Simulation summary

1. monoclinic Ag1 Cu1 F4 [P21/c, monoclinic], +3.6% shear, axes [001] and [010]: PBEsol+D3 (remark: doubtful: it relaxed to a cell whose proportions differ from the given one's by over 8%) elastic strain energy 2.442 meV per atom, shear stress 1.893 GPa
2. hexagonal Mg1 S1 [P63mc, hexagonal], (0001)-plane biaxial strain: -1%: DFT (PBEsol) elastic strain energy 1.408 meV per atom, ⟨σ∥⟩ (tension positive) -1.008 GPa
3. hexagonal S1 Se1 W1 [P-6m2, hexagonal], (0001)-plane biaxial strain: -2.4%: PET-MAD-S 1.6+D3(BJ) (machine-learned potential) elastic strain energy 18.77 meV per atom, ⟨σ∥⟩ (tension positive) -6.665 GPa
4. trigonal Co8 Ta3 Ti1 [P3m1, trigonal], +0.75% uniaxial deformation along [0001]: EAM (force field) elastic strain energy 0.452 meV per atom, stress along the uniaxial loading direction (positive for tension) 1.502 GPa
5. monoclinic Cd3 S1 Se3 Zn1 [Pm, monoclinic], +2.4% biaxial strain parallel to (001), zero out-of-plane strain: DFT (PBE) elastic strain energy 9.363 meV per atom, ⟨σ∥⟩ (tension positive) 2.417 GPa
6. trigonal N2 Si1 Zn1 [P3m1, trigonal], (0001)-plane biaxial strain: +3.6%: DFT (PBEsol) elastic strain energy 31.43 meV per atom, ⟨σ∥⟩ (tension positive) 12.79 GPa
7. GaAl2N3 [Immm], -1% biaxial strain in the (001) plane: SevenNet-l3i5+D3(BJ) (machine-learned potential) elastic strain energy 3.148 meV per atom, ⟨σ∥⟩ (tension positive) -5.963 GPa
8. Ba2BiSbO6 [R-3], +1.6% biaxial strain in the (10-10) plane: MACE-MPA-0 (machine-learned potential) elastic strain energy 2.879 meV per atom, ⟨σ∥⟩ (tension positive) 2.368 GPa
9. monoclinic Cd1 O3 Zn2 [Cm, monoclinic], +1% uniaxial deformation along [010]: PET-OMat-S (machine-learned potential) elastic strain energy 0.409 meV per atom, stress along the uniaxial loading direction (positive for tension) 0.942 GPa
10. Hf1 S2 Se2 Sn1, ultrathin sheet, uniaxial strain of +1% parallel to the shortest primitive vector: MACE-MPA-0 (machine-learned potential) elastic strain energy 0.763 meV per atom, σ2D (uniaxial, tensile positive) 0.589 N/m
11. rhombohedral Ge3 O8 Si1 [R-3, rhombohedral], -3% biaxial strain parallel to (10-10), zero out-of-plane strain: r2SCAN meta-GGA elastic strain energy 38.10 meV per atom, ⟨σ∥⟩ (tension positive) -25.60 GPa
12. dhcp Al [P63/mmc], +0.75% shear strain between [1-100] and [11-20]: PET-MAD-S 1.6 (machine-learned potential) elastic strain energy 0.082 meV per atom, shear stress 0.221 GPa
13. rhombohedral Ag2 Nb1 O6 Ta1 [R3, rhombohedral], (0001)-plane biaxial strain: -2%: DFT (PBE) elastic strain energy 7.577 meV per atom, ⟨σ∥⟩ (tension positive) -4.764 GPa
14. trigonal Ca2 F6 Sr1 [P-3m1, trigonal], (0001)-plane biaxial strain: -1.2%: DFT (PBEsol) elastic strain energy 1.635 meV per atom, ⟨σ∥⟩ (tension positive) -1.568 GPa
15. trigonal Al2 As1 P1 [P3m1, trigonal], +2.4% shear, axes [0001] and [1-100]: PET-OMat-S+D3(BJ) (machine-learned potential) elastic strain energy 1.363 meV per atom, shear stress 0.856 GPa
16. Sc3GaO6 [R3], -1.5% biaxial strain in the (11-20) plane: DFT (PBEsol) elastic strain energy 4.898 meV per atom, ⟨σ∥⟩ (tension positive) -4.503 GPa
17. LuAlO3 [R3m], -3% biaxial strain in the (0001) plane, other dimensions held: PET-OMat-S (machine-learned potential) elastic strain energy 27.51 meV per atom, ⟨σ∥⟩ (tension positive) -13.86 GPa
18. trigonal Al2 C2 Cr3 Ti1 [P3m1, trigonal], +2.4% uniaxial deformation along [11-20]: PET-OMAD-S (machine-learned potential) elastic strain energy 4.961 meV per atom, stress along the uniaxial loading direction (positive for tension) 5.761 GPa
19. t-ZrO2, (110)-plane biaxial strain: +1%: PET-OMAD-S (machine-learned potential) elastic strain energy 2.710 meV per atom, ⟨σ∥⟩ (tension positive) 3.770 GPa
20. monoclinic La1 O8 Ta2 Y1 [C2, monoclinic], -2.4% biaxial strain parallel to (100), zero out-of-plane strain: SevenNet-l3i5 (machine-learned potential) elastic strain energy 16.04 meV per atom, ⟨σ∥⟩ (tension positive) -8.486 GPa
21. trigonal Hf2 N3 Nb1 [P-3m1, trigonal], +4.5% strain along [0001], no Poisson relaxation: DFT (PBEsol) (remark: doubtful) elastic strain energy 30.37 meV per atom
22. rhombohedral Al2 As1 Sb1 [R3m, rhombohedral], (0001)-plane biaxial strain: -1.5%: DFT (PBE) elastic strain energy 4.966 meV per atom, ⟨σ∥⟩ (tension positive) -1.973 GPa
23. galena (PbS) [Fm-3m, cubic], (001)-plane biaxial strain: +1%: DFT (PBE) elastic strain energy 2.204 meV per atom, ⟨σ∥⟩ (tension positive) 1.288 GPa
24. monoclinic Cu1 Ga1 O8 W2 [P2, monoclinic], -1% uniaxial deformation along [100]: PET-OMat-S (machine-learned potential) elastic strain energy 0.532 meV per atom, stress along the uniaxial loading direction (positive for tension) -1.512 GPa